Computed values

Calculations on t-HfO₂ with PW91 (remark: doubtful: it includes the strain energy of another functional's geometry) yield an energy difference ΔE with respect to the fluorite structure of -25.52 meV/atom. Calculations on tetragonal ZrO₂ with SevenNet-0+D3(BJ) (machine-learned potential) yield an energy difference ΔE with respect to the fluorite structure of -17.47 meV/atom.